Calculated properties

| formula | system | functional | remark | result |
|---|---|---|---|---|
| splitting of an adsorbed H2 molecule into 2 H adatoms on I-precovered Ru(0001), I coverage 5.9 nm⁻² | A = 1.02 nm² | harmonic transition-state theory on rev-vdW-DF2 | this method missed its lab check on clean surfaces' barriers | log10 of the forward rate constant in s⁻¹ at 200 °C 13.0; log10 of the forward rate constant in s⁻¹ at 300 °C 13.0; log10 of the forward rate constant in s⁻¹ at 400 °C 13.1; log10 of the reverse rate coefficient in s⁻¹ per surface site at 300 °C, for unit coverages of the reacting species 11.6; log10 of the reactive uptake coefficient at 300 °C, excluding site blocking by the layer 0.0 |
| dissociation of adsorbed NH into adsorbed H and N on NH-covered Mo(110) (precoverage 7.1 nm⁻²) | A = 1.12 nm² | harmonic transition-state theory on rev-vdW-DF2 | this method missed its lab check on clean surfaces' barriers; the layer rearranges into a higher form than its reference, and a lower one may exist; the layer has a lower arrangement that the search missed; the search may have missed a lower arrangement of the layer | log10 of the forward rate constant in s⁻¹ at 200 °C 2.0; log10 of the forward rate constant in s⁻¹ at 300 °C 4.0; log10 of the forward rate constant in s⁻¹ at 400 °C 5.4 |